Simulation summary

Calculations on BaSr2Au4 (I-42d) with r2SCAN yield a nearest neighbours (Sr–Au) of 3.14 Å and a nearest neighbours (Ba–Au) of 3.38 Å.